Q: What does EAM (force field) give for the (10-11) surface plane of Fe8Al3 intermetallic (space group R-3m) (t_film = 3.4 Å)?
A: The surface energy is 1.74 J/m².

Q: What does DFT-PBEsol give for the (10-10) surface plane of magnesium indium phosphide (MgIn2P2) (space group P63/mmc) (t_film = 10.2 Å)?
A: The work function φ is 4.87 eV.

Task: estimate the DFT-r2SCAN result for titanium chromium silicide (Ti3Cr3Si2) (space group R32) (remark: doubtful).
Answer: mixing enthalpy with respect to Pm-3n Ti3Si and Pm-3n Cr3Si 42.39 meV atom⁻¹

Q: What does PET-MAD-S 1.6 (machine-learned potential) give for Sr4Li3AgTe4F4 (space group I-42m)?
A: The enthalpy of formation is -2.49 eV per atom.

Task: estimate the DFT-PBEsol result for F substituting for O in Ti3Cu3O (space group Fd-3m) (1 in 4).
Answer: ΔE_sub 2.47 eV

Task: estimate the vdW-DF-cx result for Nb_{Sn} in tantalum tin oxide (Ta2SnO6) (space group C2/c) (1 of 4 replaced).
Answer: M_tot per cell 3 μ_B and largest atomic spin magnetic moment 1.989 μ_B

Q: What does DFT (LDA) give for Al_{B} (q = 0) (next to 3 N) in Al3B3N5P (space group Cm) (pure-element reservoirs, 36-atom supercell) (remark: doubtful: it includes the strain energy of another functional's geometry)?
A: The defect formation enthalpy ΔH_f is -1.88 eV.

Task: estimate the DFT-HSE06 result for Cd_{Pd} in Y4Pd2Ag intermetallic (space group R-3m) (1 of 8 replaced).
Answer: density of states N(E) averaged over approximately E_F ± 0.4 eV 0.630 states/eV per atom

Task: estimate the DFT-PBEsol result for the (110) surface plane of Nb4Mo3Cr intermetallic (space group P4/mmm) (t_film = 6.7 Å).
Answer: surface energy 2.88 J/m²

Task: estimate the mBEEF result for V_{Si} (q = 0) (site 6 of 6) in ordered Sn0.5Si1.5GeC (space group P3m1) (supercell of 48 atoms).
Answer: density of states N(E) averaged over approximately E_F ± 0.4 eV 0.121 states/eV per atom

Q: What does r2SCAN+SOC give for the (110) surface plane of La2AgCu intermetallic (space group P4/mmm) (t_film = 7.9 Å)?
A: The density of states N(E) averaged over approximately E_F ± 0.2 eV is 1.033 states/eV per atom.

Task: estimate the DFT-HSE06 result for Pt5Cu7 (space group P3m1).
Answer: density of states N(E) averaged over approximately E_F ± 0.4 eV 0.345 states/eV per atom